## one N atom replacing one O atom in a-InGaZnO4 cooled at a rate of 3 K ps⁻¹
DFT-r2SCAN results
remark: a learned potential made the glass; not checked against measurements, and a related check on crystals missed
standard deviation of the ε(+1/-1) transition level across defect sites: 0.23 eV
width (standard deviation) of the distribution over sites of VBM-referenced (+1/-1) transition levels: 0.24 eV